Simulation summary

AlScY<sub>2</sub>N<sub>4</sub> in Cmmm, orthorhombic
functional: r²SCAN
mean atomic volume: 13 Å3/atom

Rh (rhodium) in R-3m, rhombohedral, at p = 3 GPa
functional: r²SCAN
volume change: -1.047 %

SrCsP in P4/nmm, tetragonal, with the lattice vectors of CsCaP
functional: MACE-MPA-0 (machine-learned potential)
Hill-averaged shear modulus G<sub>H</sub>: 13.14 GPa
isotropic Young's modulus in the Voigt–Reuss–Hill (VRH) scheme: 35.75 GPa
elastic stiffness coefficient c<sub>11</sub>: 73.70 GPa
elastic stiffness coefficient c<sub>12</sub>: 30.34 GPa
elastic stiffness coefficient c<sub>13</sub>: 31.19 GPa
elastic stiffness coefficient c<sub>33</sub>: 55.08 GPa

ZnAg<sub>3</sub>KC<sub>6</sub>N<sub>6</sub> in P312, trigonal, with the lattice vectors of KAg<sub>3</sub>CdC<sub>6</sub>N<sub>6</sub>
functional: DSH
computed smallest direct gap: 6.254 eV

Al6Te2Se3S in P3m1, -1% biaxial strain in the (0001) plane
functional: HSE06+D3
electron effective mass: 0.46 m_e

Au<sub>2</sub>VTa<sub>3</sub> in P1, triclinic
functional: PET-MAD-S 1.6 (machine-learned potential)
Hill-averaged shear modulus G<sub>H</sub>: 56.82 GPa
isotropic Young's modulus in the Voigt–Reuss–Hill (VRH) scheme: 153.9 GPa
VRH Poisson's ratio: 0.355
polycrystalline longitudinal sound velocity: 3.951 km s⁻¹
polycrystalline transverse sound velocity: 1.876 km s⁻¹
Debye temperature from elastic constants: 244.7 K

InAg<sub>2</sub>Ni<sub>3</sub> in C2, monoclinic, at p = 5 GPa
functional: DFT-LDA
mean atomic volume: 13 Å3/atom

Zr<sub>3</sub>HfP<sub>4</sub> in P-3m1, trigonal, P-3m1 chemical order, 20% hetero-pairs
functional: vdW-DF-C09
computed energy gap: 0.0 eV

HgZnCuBSe<sub>4</sub> in I-4, tetragonal
functional: GGA-PBEsol
mean atomic volume: 20 Å3/atom

ZnCuHf2O6 in R3
functional: MACE-MPA-0 (machine-learned potential)
formation energy: -2.5 eV/atom

Ga<sub>4</sub>Ta<sub>2</sub>Sc in I4/mmm, tetragonal, (001) biaxial strain, ε = +1.5%
functional: HSE
DOS within ~0.2 eV of E<sub>F</sub>: 0.299 states/eV per atom
E<sub>strain</sub>: 7.021 meV per atom
mean biaxial stress (tension positive): 4.253 GPa

HfZrVS6 in R3
functional: HSE06+D3(BJ)
net magnetic moment μ: 0.1 Bohr magnetons per atom